Relaxed structures from a DFT study of these cases:
- an O vacancy with added 2 H near the interface of amorphous Al2O3 on monolayer MoS2
- an O vacancy near the interface of amorphous Al2O3 on monolayer MoS2

They can include metastable forms and reference structures, such as a clean host or a free molecule. Learned potentials proposed many of the starting structures, and made any amorphous part.

A periodic cell (Al60H10Mo16O93S32), relaxed in r2SCAN+rVV10:
211
Lattice="12.6898 0 0 0 10.9897 0 0 0 19.6064" pbc="T T T"
S 6.665 1.943 1.542
S 3.494 1.969 1.549
S 5.092 4.687 1.522
S 11.432 4.705 1.527
S 0.311 7.432 1.536
S 3.497 7.412 1.547
S 1.929 10.181 1.546
S 5.091 10.167 1.533
S 8.259 10.181 1.529
S 0.282 1.96 1.619
S 9.815 1.951 1.56
S 1.882 4.68 1.572
S 8.251 4.674 1.559
S 6.652 7.431 1.567
S 9.818 7.44 1.554
S 11.386 10.181 1.569
Mo 1.9 1.016 3.094
Mo 5.077 1.016 3.082
Mo 8.226 0.998 3.101
Mo 11.386 1.016 3.123
Mo 0.272 3.804 3.141
Mo 3.535 3.823 3.111
Mo 6.634 3.77 3.108
Mo 9.877 3.806 3.114
Mo 1.89 6.52 3.105
Mo 5.067 6.47 3.113
Mo 8.242 6.507 3.105
Mo 11.411 6.511 3.097
Mo 0.324 9.271 3.09
Mo 3.493 9.252 3.087
Mo 6.7 9.289 3.107
Mo 9.807 9.27 3.119
S 3.504 1.945 4.613
S 1.91 10.171 4.603
S 5.076 10.181 4.646
S 0.314 1.932 4.66
S 6.65 1.928 4.652
S 9.801 1.95 4.658
S 1.877 4.718 4.7
S 5.098 4.682 4.705
S 8.245 4.676 4.662
S 11.426 4.742 4.692
S 0.307 7.431 4.666
S 3.491 7.434 4.657
S 6.658 7.432 4.661
S 9.824 7.432 4.658
S 8.254 10.19 4.694
S 11.419 10.173 4.66
H 2.202 10.65 6.504
H 1.182 5.316 6.777
H 8.227 7.017 6.763
H 9.089 1.616 6.959
H 3.207 2.315 7.155
O 2.248 2.601 7.287
O 11.34 3.389 7.319
O 2.404 10.889 7.438
H 11.119 6.252 7.548
O 10.746 8.943 7.61
O 8.431 6.916 7.712
O 12.422 0.565 7.828
O 9.472 1.438 7.831
O 4.716 1.984 7.771
O 0.964 5.401 7.766
O 0.917 8.856 7.818
O 6.605 4.514 8.046
Al 11.222 1.874 8.092
O 3.786 4.723 8.108
Al 11.797 4.814 8.064
Al 1.408 1.252 8.168
Al 10.068 7.53 8.215
Al 12.128 9.782 8.18
Al 5.231 3.534 8.392
Al 1.153 7.226 8.372
O 2.902 7.531 8.359
Al 2.725 9.41 8.449
O 4.614 9.821 8.43
Al 2.179 3.894 8.517
Al 7.135 6.005 8.635
O 5.68 7.086 8.595
Al 5.188 0.564 8.657
Al 4.088 6.312 8.789
O 6.853 0.976 9.083
O 0.623 2.828 9.137
Al 8.548 1.291 9.365
Al 5.627 8.678 9.375
O 2.389 1.069 9.639
O 11.637 4.845 9.804
O 10.979 1.874 9.873
O 0.302 7.23 9.889
O 10.146 7.17 9.894
O 12.095 9.823 9.966
O 5.27 3.323 10.195
O 2.649 3.731 10.186
O 7.008 9.254 10.235
O 2.241 9.608 10.197
O 9.425 10.967 10.166
O 7.649 6.117 10.328
O 4.892 0.502 10.473
O 3.782 6.086 10.529
O 8.05 2.481 10.601
Al 11.812 3.26 10.636
Al 1.644 2.321 10.655
Al 11.288 0.219 10.783
Al 11.592 6.407 10.797
Al 6.221 1.856 10.861
O 4.735 8.508 10.878
Al 0.658 8.803 10.881
Al 3.176 0.122 10.953
Al 4.042 4.369 11.138
Al 8.313 10.033 11.125
O 0.231 0.858 11.34
Al 8.966 7.09 11.362
Al 3.513 7.496 11.629
O 0.51 3.187 11.807
Al 6.876 5.526 11.805
Al 5.682 9.864 11.787
O 9.252 8.769 11.884
O 7.096 0.092 11.998
Al 8.865 3.048 12.034
O 10.577 3.5 11.96
O 2.649 1.609 12.12
O 10.291 6.17 12.097
O 1.826 7.861 12.063
O 12.638 5.639 12.204
O 12.106 8.288 12.227
O 5.348 4.896 12.321
O 3.956 10.286 12.402
O 10.723 10.76 12.47
O 5.903 2.206 12.628
O 2.93 4.277 12.63
O 7.742 4.23 12.665
O 7.783 6.72 12.752
Al 0.793 1.465 12.898
Al 1.062 4.355 13.083
Al 10.977 4.867 13.087
Al 0.569 7.078 13.115
Al 10.674 9.053 13.092
O 8.868 1.722 13.164
O 6.247 8.93 13.209
O 4.074 7.065 13.279
Al 7.126 1.175 13.631
Al 3.253 2.632 13.65
Al 10.361 0.973 13.686
Al 6.091 3.737 13.746
O 1.452 10.939 13.744
Al 3.192 10.723 13.868
O 12.03 1.498 14.04
Al 3.503 5.498 13.99
O 1.506 2.775 14.117
Al 8.146 5.648 14.119
O 1.652 5.798 14.096
Al 4.963 8.282 14.207
O 12.231 4.288 14.279
O 9.669 4.714 14.295
O 4.339 3.82 14.547
O 9.51 8.537 14.489
O 3.791 1.191 14.635
O 12.224 7.082 14.628
O 6.925 2.534 14.823
O 6.594 5.178 14.789
Al 7.532 9.065 14.779
O 11.736 9.658 14.789
O 7.001 10.825 14.807
O 3.702 9.397 14.925
Al 0.31 10.831 15.068
O 9.813 0.359 15.19
Al 12.61 2.741 15.37
O 6.082 8.184 15.537
Al 0.082 5.561 15.656
O 3.787 5.928 15.716
O 8.47 6.478 15.741
Al 10.096 7.087 15.814
Al 9.917 4.281 16.036
Al 12.601 8.261 15.977
Al 10.077 9.741 16.025
O 1.195 9.5 16.082
O 0.531 1.187 16.222
O 10.828 2.755 16.199
Al 4.122 1.328 16.395
O 11.027 5.624 16.356
O 8.304 9.544 16.434
O 0.686 4.031 16.476
Al 4.296 4.342 16.462
Al 2.911 9.449 16.509
Al 7.024 2.667 16.599
Al 7.074 5.407 16.594
O 1.023 6.874 16.64
Al 9.884 1.327 16.672
O 10.967 8.294 16.743
Al 7.11 10.925 16.67
O 3.323 2.84 16.778
O 8.342 4.049 16.772
O 5.774 1.221 16.873
O 5.888 3.998 17.025
Al 2.735 6.564 17.018
O 8.197 1.361 17.134
O 3.018 0.111 17.177
Al 5.614 8.008 17.232
O 3.677 8.083 17.331
O 10.638 10.914 17.428
Al 1.979 3.665 17.594
Al 1.376 0.708 17.684
O 6.314 6.545 17.677
O 6.008 9.707 17.731
O 2.973 5.062 17.884
H 11.394 10.747 18.033
H 5.604 10.099 18.518
O 0.344 10.613 18.517
O 1.492 2.269 18.572
H 0.982 2.284 19.422
H 0.542 10.203 19.363

A periodic cell (Al60H10Mo16O93S32, charge +1, net moment 1 μB), relaxed in r2SCAN+rVV10:
211
Lattice="12.6898 0 0 0 10.9897 0 0 0 19.6064" pbc="T T T"
S 3.516 1.658 1.513
S 6.68 1.657 1.514
S 9.848 1.653 1.52
S 1.915 4.401 1.541
S 5.093 4.402 1.515
S 8.261 4.405 1.515
S 11.443 4.4 1.508
S 0.34 7.148 1.493
S 3.518 7.143 1.511
S 6.678 7.15 1.518
S 9.84 7.159 1.506
S 1.943 9.89 1.525
S 5.1 9.893 1.519
S 8.262 9.895 1.517
S 11.414 9.899 1.519
S 0.314 1.668 1.58
Mo 11.436 6.242 3.049
Mo 1.93 0.743 3.069
Mo 5.096 0.739 3.07
Mo 8.258 0.737 3.071
Mo 11.428 0.731 3.086
Mo 0.328 3.505 3.105
Mo 3.51 3.488 3.079
Mo 6.678 3.488 3.075
Mo 9.852 3.495 3.067
Mo 1.925 6.239 3.065
Mo 5.097 6.23 3.073
Mo 8.263 6.237 3.07
Mo 0.321 8.978 3.05
Mo 3.522 8.968 3.072
Mo 6.683 8.979 3.078
Mo 9.847 8.983 3.078
S 3.518 1.648 4.617
S 0.337 1.655 4.639
S 6.677 1.655 4.631
S 9.844 1.662 4.619
S 1.93 4.421 4.638
S 5.097 4.4 4.635
S 8.266 4.406 4.628
S 11.424 4.433 4.608
S 3.512 7.143 4.631
S 6.681 7.147 4.634
S 0.329 7.154 4.61
S 9.857 7.151 4.615
S 1.912 9.877 4.579
S 5.097 9.898 4.631
S 8.264 9.898 4.636
S 11.441 9.887 4.626
H 2.065 10.562 6.571
H 9.221 1.985 7.099
H 9.127 5.853 7.234
H 3.296 2.338 7.269
O 2.319 2.635 7.297
O 11.466 3.466 7.279
H 11.392 6.281 7.407
O 2.422 10.879 7.416
O 10.77 9.008 7.519
O 8.628 6.572 7.646
O 12.472 0.583 7.812
O 4.768 1.992 7.757
O 0.932 8.838 7.832
O 9.591 1.633 7.914
O 6.663 4.487 8.033
Al 11.991 4.913 8.036
O 1.075 5.408 8.024
O 3.875 4.759 8.107
Al 1.46 1.281 8.166
Al 11.428 2.016 8.212
Al 12.146 9.79 8.184
Al 9.604 8.043 8.331
Al 5.262 3.553 8.415
Al 1.15 7.168 8.419
O 2.928 7.571 8.377
H 8.194 8.859 8.424
Al 2.182 4.037 8.456
Al 2.728 9.407 8.487
O 4.651 9.855 8.455
Al 7.193 5.998 8.606
O 5.732 7.104 8.602
Al 5.233 0.589 8.701
Al 4.114 6.356 8.801
O 6.893 1.049 9.123
O 0.57 2.759 9.094
Al 8.598 1.398 9.396
Al 5.665 8.697 9.408
O 2.438 1.108 9.633
O 11.574 4.891 9.781
O 0.276 7.327 9.941
O 10.099 7.358 9.876
O 11.005 1.942 9.973
O 12.076 9.886 9.963
O 2.613 3.763 10.15
O 9.43 0.052 10.183
O 5.257 3.342 10.206
O 2.237 9.661 10.22
O 7.641 6.186 10.325
O 6.922 9.367 10.401
O 4.915 0.535 10.51
O 3.764 6.124 10.533
Al 1.609 2.35 10.613
O 8.06 2.571 10.641
Al 11.745 3.384 10.7
Al 11.515 6.484 10.682
Al 11.308 0.282 10.806
Al 6.242 1.904 10.893
O 4.709 8.537 10.895
Al 0.643 8.874 10.895
Al 3.18 0.165 10.964
Al 4.009 4.41 11.116
Al 8.303 10.151 11.162
Al 8.943 7.208 11.342
O 0.291 0.85 11.362
Al 3.492 7.527 11.643
O 0.484 3.226 11.796
Al 6.861 5.623 11.794
Al 5.683 9.939 11.778
O 9.223 8.877 11.923
O 7.101 0.221 12.044
O 10.547 3.611 12.023
O 2.655 1.677 12.13
Al 8.848 3.15 12.078
O 10.271 6.28 12.052
O 1.815 7.907 12.087
O 12.592 5.708 12.202
O 5.344 4.958 12.288
O 12.114 8.438 12.284
O 3.954 10.347 12.433
O 10.71 10.862 12.492
O 5.891 2.297 12.649
O 2.894 4.376 12.633
O 7.727 4.338 12.709
O 7.752 6.825 12.75
Al 0.806 1.524 12.9
Al 1.019 4.428 13.06
Al 10.966 5.016 13.083
Al 0.507 7.165 13.094
Al 10.649 9.15 13.09
O 8.86 1.841 13.23
O 6.237 9.038 13.241
O 4.046 7.123 13.338
Al 3.24 2.71 13.613
Al 10.354 1.07 13.705
Al 7.11 1.272 13.653
Al 6.106 3.838 13.701
O 1.46 0.036 13.805
Al 3.196 10.825 13.888
Al 3.403 5.59 14.027
O 12.04 1.558 14.061
O 1.498 2.861 14.111
Al 8.11 5.776 14.131
O 1.58 5.879 14.118
Al 4.935 8.388 14.202
O 12.199 4.365 14.278
O 9.668 4.899 14.312
O 4.354 3.899 14.493
O 9.503 8.649 14.511
O 12.134 7.16 14.625
O 3.775 1.304 14.672
O 6.9 2.645 14.845
O 6.561 5.281 14.829
Al 7.502 9.158 14.787
O 11.752 9.744 14.834
O 6.978 10.928 14.837
O 3.67 9.487 14.952
Al 0.276 10.967 15.087
O 9.82 0.432 15.211
Al 12.618 2.85 15.358
O 6.046 8.252 15.543
Al 0.086 5.66 15.636
O 3.654 5.872 15.834
O 8.461 6.606 15.758
Al 10.129 7.158 15.773
Al 9.94 4.382 16.027
Al 12.571 8.381 15.952
Al 10.046 9.811 16.042
O 0.515 1.311 16.248
O 10.824 2.844 16.192
O 1.141 9.664 16.243
Al 4.459 4.346 16.257
Al 4.112 1.453 16.426
O 11.041 5.708 16.394
O 0.704 4.133 16.453
Al 2.888 9.537 16.528
O 8.272 9.642 16.462
Al 7.058 2.78 16.608
Al 7.117 5.539 16.623
O 0.999 7.024 16.592
Al 7.095 0.043 16.676
Al 9.882 1.422 16.667
O 3.385 3.031 16.834
O 8.372 4.161 16.786
O 10.947 8.379 16.762
O 5.765 1.339 16.915
O 5.94 4.111 17.078
Al 2.655 6.628 17.128
O 3.031 0.215 17.213
O 8.199 1.463 17.152
Al 5.589 8.098 17.231
O 3.651 8.158 17.354
O 10.613 0.028 17.475
Al 1.984 3.838 17.609
Al 1.37 0.79 17.671
O 6.34 6.669 17.724
O 5.973 9.812 17.727
H 11.37 10.909 18.077
O 2.605 5.308 18.235
H 5.415 10.276 18.361
O 1.523 2.373 18.549
H 0.466 9.898 18.804
O 0.388 10.852 18.755
H 0.972 2.393 19.351

A periodic cell (Al60H10Mo16O93S32, charge +2), relaxed in r2SCAN+rVV10:
211
Lattice="12.6898 0 0 0 10.9897 0 0 0 19.6064" pbc="T T T"
S 3.546 1.755 1.492
S 6.72 1.754 1.498
S 9.881 1.753 1.52
S 1.943 4.503 1.514
S 5.131 4.503 1.499
S 8.3 4.501 1.505
S 11.47 4.503 1.509
S 3.552 7.239 1.501
S 6.714 7.247 1.518
S 0.363 7.252 1.498
S 9.874 7.255 1.512
S 1.967 9.985 1.519
S 5.136 9.986 1.51
S 8.297 9.99 1.515
S 11.438 9.995 1.533
S 0.336 1.763 1.578
Mo 1.964 0.843 3.059
Mo 5.133 0.837 3.051
Mo 8.291 0.834 3.068
Mo 11.455 0.831 3.092
Mo 0.362 3.605 3.092
Mo 3.544 3.585 3.057
Mo 6.713 3.583 3.062
Mo 9.883 3.593 3.072
Mo 1.956 6.34 3.057
Mo 5.129 6.324 3.07
Mo 8.296 6.326 3.068
Mo 11.469 6.337 3.058
Mo 0.352 9.076 3.063
Mo 3.555 9.065 3.062
Mo 6.718 9.077 3.077
Mo 9.875 9.079 3.087
S 3.557 1.748 4.595
S 0.375 1.758 4.636
S 6.706 1.753 4.622
S 9.868 1.762 4.629
S 1.966 4.519 4.62
S 5.127 4.489 4.623
S 8.293 4.497 4.63
S 11.462 4.528 4.622
S 0.367 7.247 4.621
S 3.542 7.241 4.625
S 6.713 7.242 4.634
S 9.883 7.241 4.626
S 1.953 9.983 4.582
S 5.127 10.001 4.624
S 8.291 9.998 4.642
S 11.469 9.99 4.64
H 2.212 10.716 6.538
H 8.322 7.199 6.827
H 9.104 1.579 7.04
H 3.386 2.447 7.171
O 2.429 2.743 7.242
O 11.339 3.352 7.343
O 2.441 0.021 7.438
O 10.87 8.848 7.589
H 11.24 6.09 7.654
O 12.483 0.608 7.783
O 4.914 2.182 7.774
O 8.536 7.019 7.755
O 0.994 8.914 7.814
O 9.492 1.374 7.902
O 1.085 5.468 7.946
O 6.732 4.683 8.019
Al 1.457 1.433 8.096
Al 11.221 1.838 8.121
O 3.951 4.951 8.058
Al 12.191 9.82 8.101
Al 12.206 4.542 8.209
Al 10.263 7.387 8.224
Al 2.312 4.177 8.343
Al 1.206 7.222 8.301
O 6.964 0.296 8.407
Al 5.332 3.763 8.374
O 2.935 7.664 8.415
Al 5.283 0.631 8.494
Al 2.719 9.517 8.515
O 4.559 9.93 8.517
Al 7.215 6.17 8.664
O 5.771 7.279 8.67
Al 4.169 6.517 8.834
O 0.69 3.026 8.951
Al 8.331 0.906 9.205
Al 5.696 8.887 9.459
O 2.326 1.254 9.636
O 0.118 7.277 9.735
H 12.351 8.167 9.767
O 11.177 1.713 9.938
O 11.596 4.722 9.87
O 10.206 7.112 9.946
O 12.091 9.761 9.9
O 2.703 3.989 10.075
O 5.307 3.665 10.217
O 9.386 10.877 10.188
O 4.97 0.878 10.288
O 2.311 9.855 10.265
O 7.684 6.17 10.367
O 7.761 2.135 10.468
Al 1.754 2.631 10.537
O 7.025 9.316 10.505
O 3.767 6.29 10.562
Al 11.634 3.202 10.722
Al 11.174 0.067 10.804
Al 11.631 6.269 10.79
Al 3.319 0.346 10.896
Al 5.971 2.183 10.979
O 4.754 8.635 10.955
Al 4.008 4.616 11.161
Al 0.74 9.53 11.273
Al 9.044 7.025 11.392
Al 8.4 10.036 11.387
O 0.199 0.273 11.623
O 0.419 3.017 11.715
Al 3.469 7.687 11.66
Al 6.862 5.525 11.798
Al 8.642 2.837 11.88
O 10.352 3.374 11.944
O 0.249 5.775 11.989
O 9.304 8.666 11.991
Al 5.813 9.75 11.988
O 2.629 1.726 12.054
O 1.829 8.191 12.138
O 10.404 6.082 12.15
O 12.126 8.507 12.284
O 7.14 10.969 12.316
O 7.569 4.061 12.44
O 5.29 5.043 12.412
O 4.145 10.546 12.385
O 10.455 10.765 12.492
O 2.862 4.345 12.584
O 5.711 2.242 12.725
Al 0.812 1.432 12.843
O 7.853 6.622 12.78
Al 0.985 4.419 12.997
Al 0.549 7.224 13.019
O 8.742 1.746 13.223
Al 10.626 4.686 13.157
Al 10.666 9.069 13.21
O 3.951 7.144 13.308
O 6.242 8.788 13.417
Al 3.212 2.706 13.637
Al 10.262 1.011 13.712
O 1.544 0.017 13.81
Al 7.019 1.18 13.751
Al 6.026 3.814 13.784
Al 3.295 10.792 13.867
O 11.978 1.506 13.973
O 1.429 2.83 14.037
Al 3.413 5.561 13.995
O 12.091 4.327 14.102
O 1.57 5.772 14.153
Al 8.047 5.838 14.305
O 9.392 4.674 14.371
Al 4.896 8.183 14.38
O 4.241 3.928 14.564
O 12.251 7.203 14.56
O 9.476 8.554 14.617
O 3.782 1.291 14.66
O 11.698 9.746 14.806
O 6.823 2.598 14.884
O 6.529 5.245 14.856
Al 7.409 9.128 14.944
O 3.691 9.445 14.948
O 6.834 10.865 14.974
Al 0.305 10.897 15.052
O 9.738 0.408 15.231
Al 12.539 2.793 15.277
Al 0.074 5.665 15.516
O 3.773 6.076 15.715
O 6.007 8.204 15.726
O 8.383 6.572 15.912
Al 10.013 7.196 15.921
Al 12.57 8.334 15.951
Al 9.817 4.346 16.097
O 1.141 9.597 16.144
Al 10.028 9.819 16.101
O 0.466 1.275 16.188
O 10.747 2.826 16.165
O 10.966 5.702 16.237
Al 4.078 1.425 16.421
O 0.589 4.109 16.354
Al 4.213 4.44 16.461
Al 2.87 9.541 16.518
O 8.254 9.622 16.543
O 0.963 6.952 16.619
Al 9.817 1.403 16.69
Al 6.943 2.741 16.664
Al 6.979 5.473 16.737
Al 7.036 0.013 16.802
O 3.244 2.926 16.762
O 10.967 8.378 16.795
O 8.262 4.129 16.896
O 5.704 1.315 16.999
Al 2.666 6.667 17.001
O 5.789 4.078 17.071
O 2.969 0.201 17.191
O 8.139 1.445 17.19
Al 5.527 8.071 17.403
O 3.593 8.178 17.402
O 10.582 0.021 17.482
Al 1.864 3.756 17.494
Al 1.318 0.8 17.644
O 2.865 5.141 17.832
O 6.222 6.596 17.849
O 5.955 9.78 17.869
H 11.363 10.874 18.061
O 1.388 2.387 18.512
H 5.487 10.213 18.596
O 0.295 10.819 18.624
H 0.545 10.031 19.108
H 0.872 2.381 19.345

A periodic cell (Al60H10Mo16O93S32, charge +2), relaxed in r2SCAN+rVV10:
211
Lattice="12.6898 0 0 0 10.9897 0 0 0 19.6064" pbc="T T T"
S 3.513 1.769 1.506
S 6.677 1.767 1.501
S 9.845 1.767 1.51
S 1.909 4.511 1.53
S 5.088 4.513 1.504
S 8.259 4.514 1.497
S 11.441 4.515 1.501
S 0.337 7.265 1.492
S 3.514 7.251 1.507
S 6.672 7.26 1.511
S 9.839 7.271 1.498
S 1.942 10 1.531
S 5.098 10.002 1.511
S 8.259 10.006 1.507
S 11.408 10.01 1.521
S 0.307 1.779 1.574
Mo 11.435 6.354 3.044
Mo 5.096 0.85 3.062
Mo 8.256 0.849 3.063
Mo 11.421 0.846 3.082
Mo 1.927 0.858 3.068
Mo 0.326 3.617 3.097
Mo 3.507 3.598 3.071
Mo 6.676 3.598 3.062
Mo 9.847 3.609 3.061
Mo 5.092 6.336 3.072
Mo 8.261 6.341 3.056
Mo 1.92 6.35 3.064
Mo 0.317 9.089 3.059
Mo 3.523 9.076 3.071
Mo 6.683 9.092 3.072
Mo 9.841 9.096 3.074
S 0.331 1.768 4.637
S 3.516 1.76 4.612
S 6.676 1.768 4.623
S 9.835 1.779 4.618
S 1.926 4.53 4.634
S 5.095 4.504 4.628
S 8.261 4.514 4.621
S 11.422 4.55 4.609
S 0.325 7.262 4.616
S 3.507 7.251 4.632
S 6.683 7.256 4.627
S 9.849 7.258 4.61
S 1.914 9.994 4.587
S 5.097 10.011 4.629
S 8.26 10.013 4.633
S 11.433 10.007 4.627
H 2.107 10.651 6.582
H 8.242 7.055 6.734
H 9.113 1.847 7.031
H 3.223 2.385 7.244
O 2.244 2.688 7.305
O 11.408 3.42 7.308
H 11.185 6.234 7.533
O 10.753 8.916 7.48
O 2.349 10.935 7.483
O 4.677 2.069 7.729
O 8.468 6.933 7.671
O 12.412 0.599 7.798
O 9.481 1.564 7.878
O 0.897 8.866 7.902
O 6.624 4.588 8.026
O 3.86 4.838 8.002
O 1.001 5.463 7.957
Al 11.263 1.935 8.143
Al 11.993 4.814 8.069
Al 12.082 9.802 8.115
Al 1.379 1.351 8.185
Al 10.131 7.496 8.15
Al 5.239 3.614 8.352
Al 2.197 4.144 8.361
Al 1.149 7.203 8.47
O 2.906 7.615 8.478
Al 2.644 9.46 8.548
O 4.548 9.906 8.485
Al 7.161 6.081 8.619
O 5.731 7.211 8.552
Al 5.124 0.651 8.65
Al 4.15 6.406 8.727
O 6.798 1.049 9.014
O 0.556 2.832 9.173
Al 8.464 1.344 9.34
Al 5.607 8.772 9.394
O 2.374 1.163 9.659
O 11.578 4.834 9.785
O 10.158 7.19 9.844
O 11.009 1.851 9.945
O 11.847 9.887 9.871
O 0.324 7.243 10.005
O 9.31 0.028 10.146
O 2.645 3.939 10.078
O 5.251 3.374 10.157
O 7.67 6.173 10.311
O 6.963 9.33 10.312
O 2.159 9.751 10.325
O 4.879 0.621 10.467
O 3.987 6.113 10.472
Al 1.762 2.535 10.578
O 8.009 2.51 10.613
Al 11.786 3.291 10.623
Al 11.588 6.388 10.709
Al 11.054 0.226 10.776
Al 6.182 1.933 10.86
O 4.709 8.585 10.906
Al 3.201 0.232 10.988
H 1.379 7.3 11.049
Al 0.47 9.608 11.049
Al 4.078 4.43 11.104
Al 8.298 10.072 11.195
Al 9.002 7.138 11.333
O 0.183 0.374 11.526
Al 3.678 7.405 11.639
O 0.473 3.024 11.781
Al 6.899 5.581 11.783
Al 5.701 9.894 11.835
O 10.55 3.559 11.949
O 1.921 7.467 11.916
O 9.303 8.801 11.864
Al 8.844 3.087 12.039
O 7.089 0.13 12.067
O 2.639 1.684 12.083
O 10.364 6.286 12.092
O 12.638 5.609 12.178
O 5.369 4.947 12.301
O 12.313 8.555 12.348
O 4.004 10.4 12.435
O 10.541 10.823 12.486
O 5.876 2.266 12.627
O 2.904 4.329 12.589
O 7.734 4.279 12.669
O 7.815 6.764 12.732
Al 0.803 1.42 12.857
Al 1.024 4.334 13.072
Al 10.961 4.924 13.071
Al 0.525 7.081 13.095
Al 10.69 9.127 13.148
O 8.843 1.809 13.217
O 6.252 8.94 13.246
O 4.068 7.086 13.357
Al 3.254 2.672 13.623
Al 10.329 1.038 13.729
Al 7.101 1.223 13.656
Al 6.111 3.802 13.708
O 1.523 10.977 13.794
Al 3.258 10.783 13.925
O 12.042 1.491 14.018
Al 3.41 5.538 14.035
O 1.507 2.798 14.086
Al 8.13 5.724 14.13
O 1.587 5.807 14.117
O 12.203 4.29 14.249
O 9.662 4.805 14.286
Al 4.978 8.315 14.258
O 4.34 3.882 14.492
O 9.494 8.607 14.509
O 12.161 7.115 14.591
O 3.807 1.279 14.671
O 6.882 2.593 14.835
O 6.576 5.24 14.804
Al 7.537 9.111 14.827
O 11.736 9.711 14.797
O 6.979 10.871 14.842
O 3.718 9.435 14.959
Al 0.316 10.882 15.069
O 9.807 0.397 15.227
Al 12.614 2.773 15.349
Al 0.088 5.598 15.634
O 6.088 8.21 15.582
O 8.466 6.549 15.749
O 3.672 5.864 15.815
Al 10.114 7.12 15.798
Al 9.936 4.321 16.013
Al 12.588 8.312 15.951
O 1.179 9.563 16.124
Al 10.057 9.784 16.069
O 0.52 1.238 16.22
O 10.829 2.787 16.175
Al 4.423 4.321 16.294
Al 4.118 1.41 16.44
O 0.699 4.067 16.433
O 11.038 5.659 16.353
Al 2.901 9.489 16.532
O 8.289 9.599 16.481
Al 7.051 2.725 16.606
Al 7.11 5.48 16.619
O 0.993 6.947 16.59
Al 9.887 1.374 16.695
O 10.964 8.335 16.743
Al 7.097 10.983 16.698
O 3.367 2.976 16.816
O 8.368 4.105 16.765
O 5.77 1.29 16.915
O 5.93 4.061 17.05
Al 2.664 6.591 17.123
O 3.017 0.171 17.19
O 8.199 1.418 17.156
Al 5.604 8.047 17.271
O 3.659 8.113 17.355
O 10.624 10.96 17.475
Al 1.973 3.786 17.606
Al 1.369 0.769 17.672
O 6.34 6.6 17.724
O 5.983 9.761 17.749
H 11.396 10.805 18.061
O 2.668 5.238 18.179
O 1.511 2.338 18.544
H 5.513 10.188 18.476
O 0.338 10.749 18.598
H 0.612 10.087 19.235
H 0.972 2.346 19.362
